According to DFT-PBEsol, AgAu4In (C2) has a formation energy of -0.11 eV per atom. At the PET-OMat-S (machine-learned potential) level, TaPt2Ni (Pmmn) shows a formation energy of -0.68 eV per atom. At the vdW-DF3-opt2 level, MgYZn (P-62m) (remark: doubtful: it includes the strain energy of another functional's geometry) shows a formation energy of -0.31 eV per atom. According to DFT-r2SCAN, PSe2Y3 (P-3m1) has a formation energy of -2.05 eV per atom.